{"compound": "CH4N2Te", "space_group": "P2_12_12, #18", "method": "optB88-vdW", "average electron effective mass [m0]": 1.22}
{"compound": "AgK5As2", "space_group": "R-3m, #166", "system": "fixed Rb5AgAs2 cell", "method": "LMBJ", "average electron effective mass [m0]": 0.28}
{"compound": "MnLiRb2H6", "space_group": "P-3m1, #164", "method": "r2SCAN+rVV10", "average electron effective mass [m0]": 1.44}
{"compound": "TaCdNO2", "space_group": "P4mm, #99", "method": "DFT (PBEsol)", "average electron effective mass [m0]": 0.26}
{"compound": "In4CdP4S", "space_group": "R3m, #160", "system": "ε_biax = +2% in the (0001) plane", "method": "DFT (PBEsol)", "average electron effective mass [m0]": 0.04}
{"compound": "KIBr6", "space_group": "P-1, #2", "method": "MGGAC", "remark": "doubtful", "average electron effective mass [m0]": 1.14}
{"compound": "YAgF4", "space_group": "P4/mmm, #123", "method": "HSE06 hybrid DFT", "average electron effective mass [m0]": 0.58}
{"compound": "SnFe4Hf3", "space_group": "R-3m, #166", "method": "r2SCAN+rVV10", "remark": "doubtful", "average electron effective mass [m0]": 0.45}